We ran HISS on AuCoCuNi₂ in P4mm (+1.6% (001) biaxial strain) and found that its magnetic moment is 0.75 Bohr magnetons per atom.
We ran LDA on Fe₅Si in C2/m (ferromagnetic order) and found that its magnetic moment is 1.47 Bohr magnetons per atom.
We ran PBEsol on ScTi2AsO6 in R3 and found that its magnetic moment is 0.20 Bohr magnetons per atom.
When Fe₂Pb₃Rh₈SnZn₂ in I4/mmm is calculated with r2SCAN, the magnetic moment is 0.52 Bohr magnetons per atom.
When AsFeIr in P-62m is calculated with LDA, the magnetic moment is 0.72 Bohr magnetons per atom.
When Ni₄Ta in R-3m is calculated with LDA, the magnetic moment is 0.28 Bohr magnetons per atom.
We ran OFR2 on Fe2WMoS8 in Imm2 and found that its magnetic moment is 0.24 Bohr magnetons per atom.
We ran PBEsol on ScCoC in P42/mmc (spins ferromagnetic) (remark: doubtful) and found that its magnetic moment is 0.09 Bohr magnetons per atom.
When Pb₂FeTaO₆ (lead ferrotantalate) in P4/mmm (-1.2% (110) biaxial strain) is calculated with OFR2 (remark: not the ground state), the magnetic moment is 0.42 Bohr magnetons per atom.
We ran OFR2 on MnB4 in Immm (+1.5% biaxial strain in the (001) plane) and found that its magnetic moment is 0.12 Bohr magnetons per atom.
We ran PBEsol on AlCo₃Pd₃Pt in C2/c and found that its magnetic moment is 0.72 Bohr magnetons per atom.
When CaHO₂V in P4/mmm is calculated with GAM, the magnetic moment is 0.00 Bohr magnetons per atom.
We ran BEEF-vdW on CuLi₂NiO₄ in P2/m and found that its magnetic moment is 0.29 Bohr magnetons per atom.
We ran HSE12 on IrNi6Cu in P4/mmm and found that its magnetic moment is 0.80 Bohr magnetons per atom.
When Au₆CuV in P4/mmm is calculated with rMS-RPBEl, the magnetic moment is 0.00 Bohr magnetons per atom.
When Co₈Nb₃Sc in R3m (at the lattice parameters of ScZr₃Co₈) is calculated with HSE06, the magnetic moment is 1.02 Bohr magnetons per atom.